{"compound": "2nd TS of Ge-Si scission in SiGe wet etching (etchant NH₃, water solvent, cluster model Ge(SiH₃)(OH)₂-SiH₃)", "system": "3 further explicit waters, etchant at 1 mol/L, direct path with no adduct; at this point: H transfer", "method": "ωB97M-V/SMD//B3LYP-D4", "intrinsic atomic orbital charge on the central Ge [e]": 1.26, "intrinsic atomic orbital charge on the leaving Si [e]": -0.05}